Simulation summary

Q: What does transition-state theory on r2SCAN+rVV10 give for MoOCl4 adsorbed on low-cristobalite SiO2(101) carrying 4.9 surface-bound Cl per nm² (in-plane cell area 1.63 nm², pressure of the gas 10 Pa) (remark: not checked against measurements)?
A: The log10 of the equilibrium fractional coverage by the intact molecule, ignoring reactions (250 °C) is -9.0.

Q: What does rev-vdW-DF2//r2SCAN+rVV10 give for the reaction N-H* + HfCl4 → N-HfCl3* + HCl at a full inhibitor layer of aniline (bound by aniline + NH2* → C6H6N* + NH3; 3.8 per nm²), less one molecule per cell, on aminated (001) surface of monoclinic HfO2 with bridging NH2 and OH densities of 3.8 and 3.8 nm⁻², respectively (surface cell area 1.06 nm²) (remark: not checked against measurements; the slab has a lower form)?
A: The transition-state energy (relative to the separated reactants) is -0.12 eV, the activation barrier (from the adsorbed state) is 1.36 eV, the shift of the transition-state energy by the inhibitor (inhibited less uninhibited surface, each at its best site) is 0.38 eV, the reaction energy (from the separated reactants to the adsorbed products) is -0.55 eV and the reaction energy (from the separated reactants to the separated products) is -0.27 eV.

Q: What does r2SCAN+rVV10 give for the reaction WF6 → WF5* + F* at a full inhibitor layer of acetylacetone (enol) (bound by Hacac → C5H7O2* + ½ H2; 2.7 per nm²) on bare W(110) (1.48 nm² cell) (remark: not checked against measurements; the adsorbed precursor is ionized, so this holds only at about one per cell; the inhibitors move aside, over an unknown barrier; the top may be a constrained point on the way into the layer)?
A: The activation barrier (from the adsorbed state) is 1.14 eV.

Task: estimate the rev-vdW-DF2//r2SCAN+rVV10 result for the reaction Ru(tmm)(CO)3 → Ru(tmm)(CO)2* + CO* (Ru(tmm)(CO)3 = tricarbonyl(trimethylenemethane)ruthenium) at a full inhibitor layer of (3-aminopropyl)triethoxysilane (bound by APTES → SiC9H22NO3* + ½ H2; 1.3 per nm²) on bare Ru(0001) slab (surface cell area 1.57 nm²) (remark: not checked against measurements; the inhibitors move aside, over an unknown barrier; the top may be a constrained point on the way into the layer).
Answer: transition-state energy (relative to the separated reactants) -0.02 eV and shift of the transition-state energy by the inhibitor (inhibited less uninhibited surface, each at its best site) 3.31 eV